Calculations on V3CAs (space group Cmcm) with r2SCAN yield a shear modulus μ of 87 GPa and a modulus of elasticity of 229 GPa. With r2SCAN, we obtain for La₂MgO₂Se₂ (space group Ibam, #72) a shear modulus μ of 31 GPa and a modulus of elasticity of 79 GPa. Calculations on Sc₄AsTe₃ (space group Cmmm, #65) with PBEsol yield a shear modulus μ of 40 GPa and a modulus of elasticity of 102 GPa. Calculations on Ce2Co15Ga2 (space group R-3m) with r2SCAN yield a shear modulus μ of 53 GPa and a modulus of elasticity of 142 GPa. Calculations on Ca₃La₂Pb₃ (space group P6₃/mcm, #193) with r2SCAN yield a shear modulus μ of 25 GPa and a modulus of elasticity of 61 GPa. Calculations on Y₃ZnGa₂ (space group P3̄m1, #164) with r2SCAN yield a shear modulus μ of 41 GPa and a modulus of elasticity of 104 GPa. Calculations on Ca₃Bi₂Te₆ (space group R3̄m, #166) with r2SCAN+rVV10 yield a shear modulus μ of 21 GPa and a modulus of elasticity of 53 GPa. With r2SCAN, we obtain for Li2CdIn (space group F-43m) a shear modulus μ of 25 GPa and a modulus of elasticity of 62 GPa.